| Compound | Symmetry | Method | Remark | Energy of mixing from KScSe2 and KScTe2 in the R-3m structure [meV/atom] |
|---|---|---|---|---|
| KScTeSe | P1 | r2SCAN+D3(BJ)-ATM | doubtful: it includes the strain energy of another functional's geometry | 19.01 |